Computed values

When the band of the O-H stretch of hydrogen-bonded OH bonded to Si (the higher in wavenumber of 2 such; one mode per cell) at the reacting site before the step O-H* + O-Hf(OH)3* → (O)2Hf(OH)2* + H2O (earlier: HfCl4 binds at O-H and loses Cl as HCl, then H2O replaces the grafted group's Cl with OH, releasing HCl (three times)) on amorphous SiO2 with 4.1 OH per nm² (1.5 nm² cell) is calculated with DFT (PBEsol) (remark: not checked against measurements; one small patch, and a learned potential made the glass; rough, from few k-points), the integrated IR absorption intensity per cell, summed over both in-plane polarisations is 1300 km/mol.